Calculated properties

[DFT-HSE06] hexagonal NiMoAs (space group P6̄2m, no. 189), (101̄0) slab, film thickness 5.2 Å: DOS near EF (about ±0.2 eV) = 0.534 states/eV per atom
[PET-OMat-S (machine-learned potential)] orthorhombic Hg₂Cd₂STe₃ (space group Pmm2, no. 25), P atom occupying a Te lattice site (site 1 of 3), 1 out of 12: substitution energy = 1.00 eV
[HSE06+D3(BJ)] tetragonal NbSiSe (space group P4/nmm, no. 129), two-dimensional (2D) nanosheet, 1-layer slab (remark: doubtful): work function = 4.59 eV
[DFT-HSE06] orthorhombic TiWO₄ (space group Pmc2₁, no. 26), (110) slab, film thickness 7.2 Å: computed VBM–CBM gap = 1.11 eV
[DFT-HSE06] cubic CuNi₄Ta (space group F4̄3m, no. 216), Pd atom occupying a Ni lattice site, 1 out of 16: DOS near EF (about ±0.4 eV) = 0.478 states/eV per atom
[HSE12s] chalcopyrite ZnGeP2 (space group I-42d): computed VBM–CBM gap = 1.94 eV; vs experiment: band gap = 2.2 eV (chalcopyrite, 298 K)
[r²SCAN+SOC] orthorhombic AgIrMoW (space group Pmma, no. 51), (001) slab, film thickness 9.8 Å: DOS near EF (about ±0.2 eV) = 0.927 states/eV per atom
[r²SCAN+SOC] tetragonal Nb₅Ba₂O₉ (space group P4/mmm, no. 123), Na atom occupying a Ba lattice site, 1 out of 4: substitution energy = 2.22 eV
[PET-OMAD-S (machine-learned potential)] trigonal Y₂Mg₄Ca₃ (space group P3̄m1, no. 164): bulk elastic modulus = 30 GPa
[DFT-r2SCAN] monoclinic Cu₂Ru₂NiIr (space group C2/m, no. 12) (remark: doubtful: it includes the strain energy of another functional's geometry): enthalpy of mixing ΔH_mix from the P3̄m1 end members IrNi₃Cu₂ and IrRu₃Cu₂ = 39.75 meV per atom
[DFT (LDA)] YRuGa5 (space group P4/mmm), Ag substituting for Ru, 1 in 4: DOS near EF (about ±0.4 eV) = 0.338 states/eV per atom
[HSEsol] monoclinic MnLiF₄ (space group P2₁/c, no. 14), (010) slab, film thickness 4.6 Å: EA = 4.62 eV
[DFT (LDA)] monoclinic Ag₄SrGe₂ (space group P2/m, no. 10): DOS near EF (about ±0.4 eV) = 0.335 states/eV per atom
[DFT-HSE06] orthorhombic SnBa₃O (space group Imma, no. 74), neutral Ba-site vacancy (12-fold site), pure-element reservoirs, 30-atom supercell (remark: doubtful: it includes the strain energy of another functional's geometry): formation energy E_f = 2.02 eV
[optPBE-vdW] rhombohedral Ga₄HgSb₄Te (space group R3m, no. 160), Sn atom occupying a Sb lattice site (site 3 of 4), 1 out of 16 (remark: doubtful: it includes the strain energy of another functional's geometry): substitution energy = 0.55 eV
[DFT-r2SCAN] orthorhombic Sc₂YLaO₆ (space group Pmn2₁, no. 31): effective mass of electrons = 1.84 m_e
[DFT-PBEsol] rhombohedral CrTi₂Zr₂N₅ (space group R3m, no. 160), neutral Ti-site vacancy (site 1 of 2), supercell size: 40 atoms: DOS near EF (about ±0.4 eV) = 0.363 states/eV per atom, near-EF spin polarization = 1.94 %, cell spin magnetic moment = 8.637 μB, maximum local spin moment = 2.080 μB
[DFT-r2SCAN] ZrTi4 (space group C2/m), W substituting for Ti, 1 in 24: DOS near EF (about ±0.4 eV) = 1.446 states/eV per atom
[DFT-PBEsol] monoclinic scandium dioxide (ScO₂) (space group C2/m, no. 12), (010) slab, film thickness 5.0 Å: computed VBM–CBM gap = 2.41 eV
[DFT-PBEsol] NbPtSi (space group Pnma): DOS near EF (about ±0.4 eV) = 0.578 states/eV per atom
[r²SCAN+D3(BJ)-ATM] tetragonal Nb₃Sr₂CsO₁₀ (space group P4/mmm, no. 123), Ta atom occupying a Nb lattice site (6-fold site), 1 out of 6: substitution energy = -0.79 eV
[DFT-PBEsol] trigonal MoTi₂Ba₃O₉ (space group P3̄m1, no. 164), neutral O-site vacancy (next to 1 Mo and 1 Ti), supercell size: 30 atoms: DOS near EF (about ±0.4 eV) = 0.383 states/eV per atom
[DFT-r2SCAN] BaAl2Se4 (space group Cccm): cell volume per atom = 29.2 Å3/atom
[DFT-HSE06] tetragonal CuCsO (space group I4/mmm, no. 139): bulk elastic modulus = 25 GPa